{"compound": "Mn2N", "space_group": "P63/mmc", "method": "DFT-r2SCAN", "average volume per atom [A^3/atom]": 9}
{"compound": "Re3Si4", "space_group": "#139", "system": "at a pressure of 16 GPa", "method": "SG4", "average volume per atom [A^3/atom]": 12}
{"compound": "CoTa5", "space_group": "#10", "method": "r²SCAN+rVV10", "average volume per atom [A^3/atom]": 17}
{"compound": "Hf2Ta3VC6", "space_group": "P-3m1", "method": "DFT-r2SCAN", "average volume per atom [A^3/atom]": 11}
{"compound": "BiIrP", "space_group": "#14", "method": "DFT-HSE06", "average volume per atom [A^3/atom]": 19}
{"compound": "SnSi3", "space_group": "#8", "system": "biaxially strained by -1.5% in the (001) plane", "method": "DFT-HSE06", "average volume per atom [A^3/atom]": 23}
{"compound": "SnCd4Se2Te3", "space_group": "#160", "method": "DFT-HSE06", "average volume per atom [A^3/atom]": 27}
{"compound": "LiNa3Se2", "space_group": "#115", "method": "DFT (LDA)", "average volume per atom [A^3/atom]": 23}
{"compound": "double perovskite TaLa2NaO6", "system": "biaxially strained by -0.8% in the (010) plane", "method": "CHGNet 0.3.0 (machine-learned potential)", "average volume per atom [A^3/atom]": 14}
{"compound": "InBa5", "space_group": "#123", "system": "biaxially strained by -2.4% in the (100) plane", "method": "DFT-PBEsol", "average volume per atom [A^3/atom]": 49}
{"compound": "BaSeI", "space_group": "C2/m", "method": "PET-OMat-S (machine-learned potential)", "average volume per atom [A^3/atom]": 41}
{"compound": "Ca3SrGe2O8", "space_group": "#6", "method": "r²SCAN0", "average volume per atom [A^3/atom]": 12}
{"compound": "Al5PtRu4", "space_group": "#123", "method": "r²SCAN-L", "average volume per atom [A^3/atom]": 14}
{"compound": "Al2In2P3As", "space_group": "#115", "system": "uniaxial strain ε = +3% along [110]", "method": "mBEEF", "average volume per atom [A^3/atom]": 24}
{"compound": "Zn2Hg2MgSe5", "space_group": "#44", "method": "PBEsol+D3(BJ)+U", "average volume per atom [A^3/atom]": 25}
{"compound": "SnHfSe2Te2", "space_group": "#12", "system": "biaxially strained by +1% in the (100) plane", "method": "rVV10", "average volume per atom [A^3/atom]": 30}